## TiSiC2 in P3m1
DFT-LDA results
remark: doubtful: it includes the strain energy of another functional's geometry
formation energy: -0.11 eV per atom